Q: What does DFT-r2SCAN give for Na2Mg3F8 (C2/m)?
A: The first-neighbor distance r(Mg–F) is 1.95 angstrom and the first-neighbor distance r(Na–F) is 2.24 angstrom.

Q: What does r²SCAN+U+rVV10 give for CoFr4O4 (C2/m)?
A: The average Bader charge of Fr is 0.82 e, the average Bader charge of Co is 1.47 e and the average Bader charge of O is -1.18 e.

Task: estimate the DFT-r2SCAN result for Ag5Mg6 (Immm).
Answer: bulk modulus B 61 GPa

Task: estimate the DFT-r2SCAN result for F4MgPb (Cmc21).
Answer: 6s-projected electron count per Pb site in the occupied bands 1.9, mean energy of the filled lead 6s states measured from the valence band edge -4.02 eV, 6p-projected electron count per Pb site in the occupied bands 0.7, mean energy of the filled lead 6p states measured from the valence band edge -2.99 eV, 2p-projected electron count per F site in the occupied bands 5.7 and mean energy of the filled fluorine 2p states measured from the valence band edge -2.22 eV